Calculated properties

At the PBE0-D3(BJ) level, the gas-phase reaction TeH(tBu) → TeH2 + Me2C=CH2 (remark: not checked against measurements) shows a Δ‡H at 298 K (one step) of 178.4 kJ/mol and a molar entropy of activation for one step at 298 K and 1 bar of 36 J/(mol K).
At the r2SCAN+rVV10 with PBEsol's Born charges and ε∞ level, oxygen-deficient Sc-doped rutile TiO2 (2 Ti-site Sc and 1 O vacancy in 12 f.u.) (lowest arrangement found, stress-free, space group Pm, the ideal rutile cell's axes a ≤ b, single domain at 0 K and fixed strain) (remark: this method missed its lab check; the rutile cell can't hold a distortion that may lower it; the cell is polar, so this may be a frozen ferroelectric's response; undoped rutile TiO2 comes out much too soft) shows an orientationally averaged static dielectric constant of 62.5, an εa(0) of 54.6, a static dielectric tensor component εbb of 54.6 and a c-axis static κ of 78.2.
At the ωB97M-V//ωB97X-D3(BJ) level, the gas-phase reaction Mo(CO)5 + SiH3OH → MoH(OSiH3)(CO)5 (second reactant: a molecular model of a lone silanol, in its smallest model; surface modeled: silica) (remark: not checked against measurements) shows an activation enthalpy at 298 K relative to the separated reactants on the singlet surface of 79.0 kJ/mol.
At the optB88-vdW//rev-vdW-DF2 level, H abstraction from BH3* forming BH2* and H* on Ru(0001) functionalized with 2.5 acac per nm² (1.59 nm² cell, acac: acetylacetonate) (remark: the same calculation in rev-vdW-DF2 missed its lab check on clean surfaces' barriers; the clean surface's cell may differ in width; the top lies below the separated reactants or products) shows a change in apparent activation energy relative to the clean surface, both measured from the gas phase of -0.03 eV.